the Ge4TiV(110) surface (F222) (t_film = 8.5 Å) was studied in r2SCAN, where its work function equals 4.04 eV.